DFT results

tetragonal C₂MgNb (P4/mmm) by LDA -> mean density of states in a window of roughly ±0.2 eV centred on E_F 0.485 states/eV per atom, mean carrier speed at the Fermi energy 4.617 10⁵ m/s
In4GaPAs4 (I4mm), +2.25% biaxial strain in the (001) plane, other dimensions held by PBE -> mean density of states in a window of roughly ±0.2 eV centred on E_F 0.610 states/eV per atom, strain-induced change in total energy 10.11 meV atom⁻¹, average in-plane stress (tensile positive) 2.965 GPa
SrPdGa3 (Cmcm), +3% uniaxial strain along [100], other dimensions held by r2SCAN -> mean density of states in a window of roughly ±0.2 eV centred on E_F 0.284 states/eV per atom, strain-induced change in total energy 5.970 meV atom⁻¹, uniaxial stress (tension positive) 3.112 GPa
orthorhombic Ag₂CuSn (Pmm2) by LDA -> mean density of states in a window of roughly ±0.2 eV centred on E_F 0.258 states/eV per atom, Voigt–Reuss–Hill shear modulus 35.46 GPa, modulus of elasticity (Hill average) 96.88 GPa, Poisson's ratio (Hill) 0.366, aggregate compressional wave velocity V_P 4.093 km/s, transverse acoustic velocity v_T in polycrystalline form 1.881 km/s
NbWS4 (P-6m2), -0.8% biaxial strain in the (0001) plane by rev-vdW-DF2 -> mean density of states in a window of roughly ±0.2 eV centred on E_F 0.426 states/eV per atom, strain-induced change in total energy 2.154 meV atom⁻¹, average in-plane stress (tensile positive) -2.188 GPa
monoclinic Fe₇Mn (P2/m), +3% biaxial strain in the (001) plane by PBE -> mean density of states in a window of roughly ±0.2 eV centred on E_F 0.923 states/eV per atom, spin polarisation near the Fermi level 38.76 %, highest spin moment of any atom 2.409 μ_B, average in-plane stress (tensile positive) 9.210 GPa
PdCoNi (P-6m2) by revTPSS -> mean density of states in a window of roughly ±0.2 eV centred on E_F 1.123 states/eV per atom, mean carrier speed at the Fermi energy 2.486 10⁵ m/s, spin polarisation near the Fermi level -75.20 %, highest spin moment of any atom 2.015 μ_B
LaNiIn2 (Cmmm) by PBEsol -> mean density of states in a window of roughly ±0.2 eV centred on E_F 0.710 states/eV per atom
tetragonal Co₃Fe (P4/mmm) by rev-vdW-DF2 -> mean density of states in a window of roughly ±0.2 eV centred on E_F 1.107 states/eV per atom, mean carrier speed at the Fermi energy 3.157 10⁵ m/s, spin polarisation near the Fermi level -57.06 %, highest spin moment of any atom 2.377 μ_B
trigonal C₂Hf₂NZr (P3m1), on the lattice of TiHf2C2N by LDA -> mean density of states in a window of roughly ±0.2 eV centred on E_F 0.164 states/eV per atom
tetragonal NaPd₃ (I4/mmm), +1% biaxial strain in the (001) plane by PBEsol -> mean density of states in a window of roughly ±0.2 eV centred on E_F 1.204 states/eV per atom, mean carrier speed at the Fermi energy 1.992 10⁵ m/s, strain-induced change in total energy 1.258 meV atom⁻¹, average in-plane stress (tensile positive) 1.083 GPa
Ba2AsSbS6 (Fm-3m), on the lattice of Ba2ScSbS6 by LDA -> mean density of states in a window of roughly ±0.2 eV centred on E_F 0.454 states/eV per atom
cubic InSi (F4̄3m) by PW91 -> mean density of states in a window of roughly ±0.2 eV centred on E_F 0.711 states/eV per atom, mean carrier speed at the Fermi energy 6.630 10⁵ m/s
hexagonal MoN₂Nb (P6̄m2) by PBE -> mean density of states in a window of roughly ±0.2 eV centred on E_F 0.473 states/eV per atom, mean carrier speed at the Fermi energy 3.825 10⁵ m/s
tetragonal CdHg₂ (I4/mmm) by PBE -> mean density of states in a window of roughly ±0.2 eV centred on E_F 0.304 states/eV per atom, mean carrier speed at the Fermi energy 10.96 10⁵ m/s
rhombohedral NRu₂ (R3̄m) by LDA -> mean density of states in a window of roughly ±0.2 eV centred on E_F 0.966 states/eV per atom, mean carrier speed at the Fermi energy 4.752 10⁵ m/s